DFT results

InSbSe<sub>4</sub> (#12) was studied in optB88-vdW, where its enthalpy of formation equals -0.23 eV/atom.
Within hybrid DFT (HSE06), AlGa3N3As (Cm) is found to have an enthalpy of formation of -0.38 eV/atom.
BaCa<sub>2</sub>LaAu (#123) was studied in DFT (PBEsol), where its enthalpy of formation equals -0.26 eV/atom.
KYIn<sub>2</sub>I<sub>5</sub>Cl (#1) was studied in PET-OMAD-S (machine-learned potential), where its enthalpy of formation equals -1.24 eV/atom.
Within mBEEF, NbTiC (#129) is found to have an enthalpy of formation of -0.51 eV/atom.
FrScSe2 (R-3m) was studied in DFT (r2SCAN), where its enthalpy of formation equals -1.79 eV/atom.
Rb<sub>2</sub>CaCl<sub>2</sub>Br<sub>2</sub> (#139) was studied in SCAN+rVV10, where its enthalpy of formation equals -2.42 eV/atom.
Within rSCAN, PbSn2S2Se (Cmc21) (remark: doubtful: it includes the strain energy of another functional's geometry) is found to have an enthalpy of formation of -0.51 eV/atom.
VCu<sub>2</sub> (#63) was studied in DFT (LDA) (remark: doubtful: it includes the strain energy of another functional's geometry), where its enthalpy of formation equals 0.17 eV/atom.
Within hybrid DFT (HSE06), LiNbF<sub>6</sub> (#225) is found to have an enthalpy of formation of -3.30 eV/atom.
Within DFT (PBEsol), CuIn<sub>3</sub>Sb<sub>2</sub>S<sub>2</sub> (#115) is found to have an enthalpy of formation of -0.21 eV/atom.
Within HSE06+D3(BJ), LiAsCO (Cmcm) is found to have an enthalpy of formation of -0.41 eV/atom.
V<sub>6</sub>CN<sub>2</sub> (#162) was studied in DFT (LDA), where its enthalpy of formation equals -1.03 eV/atom.
Within DFT (r2SCAN), NaPS<sub>2</sub> (#9) is found to have an enthalpy of formation of -0.74 eV/atom.
anti-K2NiF4-type Ba<sub>4</sub>Bi<sub>2</sub>O was studied in MACE-MPA-0 (machine-learned potential), where its enthalpy of formation equals -1.45 eV/atom.
Within DFT (r2SCAN), Ti<sub>2</sub>SiN (#166) is found to have an enthalpy of formation of -1.20 eV/atom.
Within DFT (r2SCAN), LaRh2Si2C (I4/mmm) is found to have an enthalpy of formation of -0.93 eV/atom.
VNi (#11) was studied in DFT (r2SCAN), where its enthalpy of formation equals -0.16 eV/atom.
RuNbCN (#38) was studied in BEEF-vdW, where its enthalpy of formation equals -0.09 eV/atom.
Within DFT (PBEsol), In2Ga2SbAs3 (C2) is found to have an enthalpy of formation of -0.20 eV/atom.
Within LAK, Hf<sub>2</sub>Cu<sub>2</sub>Si<sub>2</sub>AsP (#99) is found to have an enthalpy of formation of -0.56 eV/atom.
Within PET-OMat-S (machine-learned potential), Ca2YS3 (P-3m1) is found to have an enthalpy of formation of -2.10 eV/atom.
C<sub>2</sub>CdN<sub>2</sub>S<sub>2</sub> (#14) was studied in DFT (r2SCAN) (remark: doubtful: it includes the strain energy of another functional's geometry), where its enthalpy of formation equals 0.07 eV/atom. Measurements on C2CdN2S2 (phase not stated) find a formation enthalpy of 12.43 kcal/mol (298 K).
Within DFT (r2SCAN), YZrP2 (R-3m) is found to have an enthalpy of formation of -1.71 eV/atom.
GaAl<sub>3</sub>N<sub>2</sub>Sb<sub>2</sub> (#115) was studied in hybrid DFT (HSE06) (remark: doubtful: it includes the strain energy of another functional's geometry), where its enthalpy of formation equals -0.54 eV/atom.
Ni6InSn5 (R32) was studied in BLYP (remark: doubtful: it includes the strain energy of another functional's geometry), where its enthalpy of formation equals -0.08 eV/atom.
CdSc<sub>2</sub>InN (#123) was studied in rev-vdW-DF2, where its enthalpy of formation equals -0.75 eV/atom.
Within DFT (LDA), Cd<sub>3</sub>FeCu<sub>2</sub>O<sub>6</sub> (#12) (remark: doubtful: it includes the strain energy of another functional's geometry) is found to have an enthalpy of formation of -1.03 eV/atom.
TaAgAl (#129) was studied in rMS-RPBEl (remark: doubtful: it includes the strain energy of another functional's geometry), where its enthalpy of formation equals -0.10 eV/atom.
Sr<sub>3</sub>GeN<sub>3</sub> (#148) was studied in PET-MAD-S 1.6 (machine-learned potential), where its enthalpy of formation equals -0.84 eV/atom.
ZrPt<sub>5</sub>Sb (#123) was studied in r2SCAN+SOC, where its enthalpy of formation equals -0.72 eV/atom.
Within DFT (LDA), MnS<sub>2</sub> (#164) (remark: doubtful) is found to have an enthalpy of formation of -0.62 eV/atom. Experimentally, MnS2 (Pa-3) has a formation enthalpy of -53.5 kcal/mol, or -0.773 eV/atom (298 K).